Simulation summary

silver titanate (Ag2TiO3) (space group C2/c, monoclinic), element: Ag / r2SCAN, initial state alone / mean initial-state estimate of the Ag 3d5/2 binding energy 366.03 eV / range of the initial-state estimates of Ag 3d5/2 over the sites 0.74 eV